Simulation summary

formula; symmetry; system; functional; remark; result
Ta2AlC; P63/mmc; Cl trapped at a vacancy of Al, Cl next to 3 Ta; DFT-r2SCAN; -; "partial charge on chlorine from Bader analysis -0.87 e; Bader atomic volume of chlorine 17.8 Å³"
Rh(CH2CHCH2)(CO)2* → Rh(CH2CHCH2)(CO)* + CO* step on a mixed Al/Rh-terminated RhAl(110) slab carrying 5.9 co-adsorbed CH3 per nm²; -; slab area 1.01 × 10⁻¹⁴ cm² per cell; RPBE//rev-vdW-DF2; "the saddle has no imaginary mode on a rigid slab; the reactant is unbound in this method, so this means little"; activation barrier relative to the adsorbed reactant 0.32 eV